| Formula | Theory | Remark | Result |
|---|---|---|---|
| chalcopyrite CuInTe$_{2}$(110)/chalcopyrite AgAlTe$_{2}$(110) heterojunction, coincidence cell 3 | r2SCAN+rVV10 with HSE06 band edges | this method missed its lab check | VBO (CuInTe$_{2}$ − AgAlTe$_{2}$) 0.45 eV; CBO (CuInTe$_{2}$ − AgAlTe$_{2}$) -0.68 eV |
| cubic AlP(110)/cubic RuSi(110) heterojunction | r2SCAN+rVV10 with HSE06 band edges | - | VBO (AlP − RuSi) -1.27 eV; CBO (AlP − RuSi) 0.30 eV |
| orthorhombic Sb$_{2}$S$_{3}$(100)/orthorhombic MoO$_{3}$(100) heterojunction | r2SCAN+rVV10 with HSE06 band edges | - | VBO (Sb$_{2}$S$_{3}$ − MoO$_{3}$) 2.87 eV; CBO (Sb$_{2}$S$_{3}$ − MoO$_{3}$) 1.45 eV |
| orthorhombic Na$_{2}$S$_{5}$(011)/ferroelectric orthorhombic HfO$_{2}$(110) heterojunction | r2SCAN+rVV10 with HSE06 band edges | - | VBO (Na$_{2}$S$_{5}$ − HfO$_{2}$) 2.09 eV; CBO (Na$_{2}$S$_{5}$ − HfO$_{2}$) -1.17 eV |